K5Pb3As3 in Pnma by r2SCAN+rVV10 → mean Bader basin volume V_Bader of K 24.1 Å^3, mean Bader basin volume V_Bader of Pb 39.9 Å^3, mean Bader basin volume V_Bader of As 46.6 Å^3
WO2IBr in Cc by r2SCAN+rVV10 → energy above the convex hull 0.0 meV per atom, cohesive energy per atom 4.87 eV atom⁻¹, ρ 6.03 g cm⁻³, ΔE_f with SOC -1.448 eV atom⁻¹
CoLa2CaO6 in P2_1/c by r2SCAN+U → volume per atom 12.9 Å³ per atom
ZnRhRuTi in P4mm by r²SCAN → 11 component of the elastic stiffness tensor in Voigt notation 338 GPa, 12 component of the elastic stiffness tensor in Voigt notation 154 GPa, 13 component of the elastic stiffness tensor in Voigt notation 151 GPa, 33 component of the elastic stiffness tensor in Voigt notation 313 GPa, 44 component of the elastic stiffness tensor in Voigt notation 82.0 GPa, 66 component of the elastic stiffness tensor in Voigt notation 110 GPa
K2Mn2(SO4)3 in P213 by r2SCAN+U shifted to the HSE06 gap → photon energy at which the direct absorption coefficient reaches 10 μm⁻¹ 7.68 eV, absorption coefficient at 589 nm from direct transitions 0.00 per μm, ideal solar cell efficiency η (thickness L = 0.5 μm, direct absorption) 0.0 %
Cs5As2Cl2 in Cmce by r2SCAN+rVV10 → volume per atom 40.2 Å³ per atom
SnAu7Ca2 in P-4m2 by r²SCAN → gold 5d occupation number per atom 9.8, mean energy of the filled gold 5d states measured from the Fermi level -4.58 eV, tin 5s occupation number per atom 1.7, mean energy of the filled tin 5s states measured from the Fermi level -7.33 eV, tin 5p occupation number per atom 3.0, mean energy of the filled tin 5p states measured from the Fermi level -3.64 eV
Sr4Ca3Pd2 in C2/m by r²SCAN → 46 component of the elastic stiffness tensor in Voigt notation -0.8 GPa
LiTlZrBr6 in P-31c by r2SCAN+rVV10 → electron effective mass in the ab plane 1.7 m_e, electron mass parallel to the c-axis 1.2 m_e
GaPt2BaGe in I4mm by r²SCAN → real part of the dielectric function at 633 nm -6.8, Im(ε) at 633 nm 6.9
Fe4ZrGe2 in Pnnm by r²SCAN → shear modulus of elasticity 65.5 GPa, E 171 GPa, Poisson's ratio ν 0.31, ρ 7.66 g cm⁻³, bulk modulus B 146 GPa, universal anisotropic index 0.87
FrLuMnSe3 in Cmcm by r2SCAN+rVV10 → distance between the nearest manganese and selenium atoms 2.48 Å, distance between the nearest lutetium and selenium atoms 2.82 Å, distance between the nearest francium and selenium atoms 3.68 Å
Pd3Sr2 in Cmce by r²SCAN → ΔE_f -0.65 eV atom⁻¹
Rh2Au3Zn4 in P-3m1 by r²SCAN → N(E_F) 0.23 per eV per atom
Al3FeHf3Ge2 in P-62m by r²SCAN → magnetic moment per atom 0.00 μ_B/atom
GaYCl4 in C2/c by r2SCAN+rVV10 → EFG tensor eigenvalue V_zz for Y -4.38 ×10²¹ V/m², η of the EFG at Y 0.32, EFG tensor eigenvalue V_zz for Ga -2.84 ×10²¹ V/m², η of the EFG at Ga 0.34, magnitude of C_Q(Ga) 11.7 MHz, highest-frequency Ga NQR line 5.98 MHz
C12H12CuN8 in P-1 by r2SCAN+rVV10 shifted to the HSE06 gap → computed absorption onset relative to the band gap 0.00 eV, photon energy at which the direct absorption coefficient reaches 10 μm⁻¹ 3.63 eV, absorption coefficient at 589 nm from direct transitions 0.00 per μm, ideal solar cell efficiency η (thickness L = 0.5 μm, direct absorption) 7.5 %
Ba2(O2)F2 in P21/c by r2SCAN + spin-orbit coupling → spin-orbit-induced spin splitting in the valence band 0.00 meV, spin-splitting parameter α of the valence band 0.00 eV Å, spin splitting Δ_CB 0.00 meV, spin-splitting coefficient α for conduction electrons 0.00 eV Å
ZnLa6Sb15 in Imm2 by r2SCAN+rVV10 → lanthanum 5d density of states at the Fermi energy per eV per lanthanum atom 0.12, lanthanum 4f density of states at the Fermi energy per eV per lanthanum atom 0.053, zinc 3d density of states at the Fermi energy per eV per zinc atom 0.006, antimony 5s density of states at the Fermi energy per eV per antimony atom 0.038, antimony 5p density of states at the Fermi energy per eV per antimony atom 0.27
Zr3CoN in Cmcm by r²SCAN → intraband plasma frequency 2.91 eV, root mean square (RMS) electron velocity on the Fermi surface 3.47 ×10⁵ m/s, product of resistivity and mean free path 21.3 ×10⁻¹⁶ Ω m², lowest Drude plasma frequency 2.37 eV, ħω_p (max) 3.60 eV, product of resistivity and electron mean free path along the most favourable axis 14.1 ×10⁻¹⁶ Ω m²
BiCa3P in Pnma by r2SCAN+rVV10 → 11 component of the elastic stiffness tensor in Voigt notation 68.7 GPa, 12 component of the elastic stiffness tensor in Voigt notation 25.5 GPa, 13 component of the elastic stiffness tensor in Voigt notation 33.2 GPa, 22 component of the elastic stiffness tensor in Voigt notation 74.1 GPa, 23 component of the elastic stiffness tensor in Voigt notation 25.2 GPa, 33 component of the elastic stiffness tensor in Voigt notation 61.7 GPa
Zr4AlGe in P4/mcc by r²SCAN → unscreened Drude plasma frequency ħω_p 3.50 eV, minimum unscreened ħω_p over polarizations 3.10 eV, lowest plasmon energy ħω_pl 16.88 eV, solar absorptance at zero transmittance 44 %, T_lum (film thickness 10 nm) 25 %, spectral width of the hyperbolic regime 0.00 eV
CuYSrTeS2 in Cmcm by r2SCAN+rVV10 → barycentre of the filled part of the Te 5p band referenced to the valence band edge E_v -2.81 eV, sulfur 3p occupation number per atom 5.0, barycentre of the filled part of the S 3p band referenced to the valence band edge E_v -3.34 eV
ZnSrSi2 in Cmcm by r²SCAN → unscreened Drude plasma frequency ħω_p 4.71 eV, minimum unscreened ħω_p over polarizations 2.08 eV, lowest plasmon energy ħω_pl 13.71 eV, solar absorptance at zero transmittance 44 %, T_lum (film thickness 10 nm) 33 %, spectral width of the hyperbolic regime 0.67 eV
Mn4ScAs2 in P4_2/mnm by r²SCAN → magnitude of C_Q(Mn) 38.7 MHz, highest-frequency Mn NQR line 11.6 MHz, EFG tensor eigenvalue V_zz for As 3.86 ×10²¹ V/m², η of the EFG at As 0.09, magnitude of C_Q(As) 29.0 MHz, highest-frequency As NQR line 14.5 MHz
CuPtSc in Cmcm by r²SCAN → real part of the dielectric function at 633 nm 5.9, Im(ε) at 633 nm 15
Dy2GeO5 in C2/c by r²SCAN → average Dy Bader charge 2.23 e, average Ge Bader charge 2.44 e, average O Bader charge -1.38 e
In2Ag3Sr2 in Cmcm by r²SCAN → silver 4d occupation number per atom 9.8, mean energy of the filled silver 4d states measured from the Fermi level -5.10 eV, indium 5s occupation number per atom 1.4, mean energy of the filled indium 5s states measured from the Fermi level -5.48 eV, indium 5p occupation number per atom 2.6, mean energy of the filled indium 5p states measured from the Fermi level -2.42 eV
Mg5Pd6Sb in Cmmm by r²SCAN → product of resistivity and electron mean free path along the least favourable axis 12.9 ×10⁻¹⁶ Ω m²
IrHf6Te2 in P-62m, 193Ir Mössbauer spectrum by r²SCAN → chemical isomer shift of Ir relative to iridium metal 2.47 mm/s
RuIr2 in Immm by r²SCAN → ruthenium 4d density of states at the Fermi energy per eV per ruthenium atom 0.92, iridium 5d density of states at the Fermi energy per eV per iridium atom 0.79
SnCo2P in Pmmn by r²SCAN → shear modulus of elasticity 83.9 GPa, E 215 GPa, Poisson's ratio ν 0.28, ρ 8.06 g cm⁻³, bulk modulus B 163 GPa, universal anisotropic index 0.18